First-principles data

r2SCAN gives neutral antisite Fe on the Co sublattice (Fe_Co) (next to 6 Co, 7 Fe and 1 Pt) in Fe5Co7Pt2 (#12) (28-atom cell, chemical potentials of the pure elements) a defect formation enthalpy ΔHf of 0.3 eV.

PBEsol+DMFT predicts that BaNi3 (#166) has a largest screened d-shell local moment in the paramagnetic phase of 0.296 μB, a max. d-shell μ_inst of 1.000 μB and a quasiparticle mass enhancement of 2.017.